DFT results

With EAM (force field), we obtain for AgAuTa6 in Pm-3, cubic a lowest optical phonon at the zone centre (negative if imaginary) of 68.80 cm⁻¹.
Calculations on ordered Ge0.75Si0.25 in C2/m, monoclinic (biaxially strained by -1% in the (001) plane) with DFT (PBEsol) yield a lowest optical phonon at the zone centre (negative if imaginary) of 46.13 cm⁻¹.
With DFT (PBE), we obtain for a free-standing 2D crystal of GeS (in-plane εxx = εyy = -1%) a lowest optical phonon at the zone centre (negative if imaginary) of 84.02 cm⁻¹.
With GFN1-xTB (tight binding), we obtain for ordered AlP0.2As0.8 in R3m, rhombohedral a lowest optical phonon at the zone centre (negative if imaginary) of 39.25 cm⁻¹.
With GFN1-xTB (tight binding), we obtain for Ti3CN2 in P-3m1, trigonal a lowest optical phonon at the zone centre (negative if imaginary) of 121.3 cm⁻¹.
With DFT (LDA), we obtain for CuAu-I ordered In0.5Ga0.5As in P-4m2, tetragonal a lowest optical phonon at the zone centre (negative if imaginary) of 60.73 cm⁻¹.
Calculations on rutile GeO2 with DFT (PBEsol) yield a lowest optical phonon at the zone centre (negative if imaginary) of 140.0 cm⁻¹.
Calculations on Zn3V in Pm-3m, cubic (biaxially strained by -3% in the (001) plane) with DFT (PBE) yield a lowest optical phonon at the zone centre (negative if imaginary) of 150.0 cm⁻¹.
Calculations on Cu2O in Pn-3m with DFT (PBEsol) yield a lowest optical phonon at the zone centre (negative if imaginary) of 62.90 cm⁻¹.
With PET-OMat-S (machine-learned potential), we obtain for PdCuCoSn in Pmm2 a lowest optical phonon at the zone centre (negative if imaginary) of 74.18 cm⁻¹.
With PBE+U, we obtain for WLiCsO4 in F-43m, cubic a lowest optical phonon at the zone centre (negative if imaginary) of -70.55 cm⁻¹.
With DFT (PBEsol), we obtain for SnGaScMgN4 in Pm, monoclinic (biaxially strained by +2.4% in the (100) plane) a lowest optical phonon at the zone centre (negative if imaginary) of 100.5 cm⁻¹.
With DFT (PBEsol), we obtain for CdO in P4_2/mnm, tetragonal a lowest optical phonon at the zone centre (negative if imaginary) of 24.50 cm⁻¹.
Calculations on a sheet of C (-0.8% biaxial strain in its plane) with DFT (PBEsol) yield a lowest optical phonon at the zone centre (negative if imaginary) of 876.3 cm⁻¹.
With MACE-MPA-0 (machine-learned potential), we obtain for FeSc2CaO6 in R-3, rhombohedral a lowest optical phonon at the zone centre (negative if imaginary) of 136.3 cm⁻¹.
With DFT (PBEsol), we obtain for HgCuLiI4 in P222, orthorhombic a lowest optical phonon at the zone centre (negative if imaginary) of 31.92 cm⁻¹.
Calculations on PtSi in P2_13, cubic with DFT (PBE) yield a lowest optical phonon at the zone centre (negative if imaginary) of 51.25 cm⁻¹.
With PBE+D3(BJ), we obtain for CdI2-type MgBr2 (biaxially strained by -0.5% in the (0001) plane) a lowest optical phonon at the zone centre (negative if imaginary) of 93.37 cm⁻¹ and a mean electronic relative permittivity of 3.444.
Calculations on CuSbZr2O6 in P4/mmm with SevenNet-0 (machine-learned potential) yield a lowest optical phonon at the zone centre (negative if imaginary) of -271.4 cm⁻¹.
Calculations on ordered Hf0.5Ti0.5O2 in P-42_1m, tetragonal with DFT (PBE) yield a lowest optical phonon at the zone centre (negative if imaginary) of -43.86 cm⁻¹, a mean electronic relative permittivity of 6.086, a long-wavelength refractive index (mean over directions) of 2.467 and a birefringence (extraordinary less ordinary index) of 0.150. Measurements on Hf0.5Ti0.5O2 (orthorhombic, Pbcn) find a refractive index of 2.08 (film, at 550 nm, as deposited, XPS Hf:Ti 0.48:0.52).
With MACE-MPA-0+D3(BJ) (machine-learned potential), we obtain for ordered Zr1.5Ti0.5O3Se in Pm, monoclinic a lowest optical phonon at the zone centre (negative if imaginary) of -139.1 cm⁻¹.
Calculations on a free-standing 2D crystal of WSTe (in-plane εxx = εyy = -1%) with DFT (PBE) yield a lowest optical phonon at the zone centre (negative if imaginary) of 149.2 cm⁻¹.
With DFT (PBEsol), we obtain for AlB2-type HfB2 in P6/mmm (+3% uniaxial strain along [0001]) a lowest optical phonon at the zone centre (negative if imaginary) of 430.3 cm⁻¹.
With MACE-MPA-0 (machine-learned potential), we obtain for CuLiH2 in P6_3/mmc, hexagonal a lowest optical phonon at the zone centre (negative if imaginary) of -500.1 cm⁻¹.